| Compound | Symmetry | Case | Theory | Density of states within about 0.4 eV of the Fermi level [states/eV per atom] |
|---|---|---|---|---|
| orthorhombic Ti5NbRu6 | Immm, no. 71 | - | r²SCAN | 0.402 |
| tetragonal Hf2Si | I4/mcm, no. 140 | Na_Hf center, 1 in 16 | PBEsol | 0.629 |
| hexagonal MgTa3B8 | P6/mmm, no. 191 | - | r2SCAN+SOC | 0.227 |
| cubic LaYZnAl | F-43m, no. 216 | Zr_La center, 1 in 8 | r²SCAN | 0.655 |
| tetragonal NbWMo2Si8 | I4/mmm, no. 139 | neutral Nb_Mo center, 24-atom cell | r2SCAN-L | 0.260 |
| monoclinic Pt2Cu4Al | Cm, no. 8 | - | r²SCAN | 0.372 |
| rhombohedral Ge7C | R3m, no. 160 | under -1.6% of biaxial strain in the (111) plane | SCAN | 0.095 |
| W3RhB3 | Cmcm | S substituting for B (next to 2 B), 1 in 18 | PBEsol | 0.395 |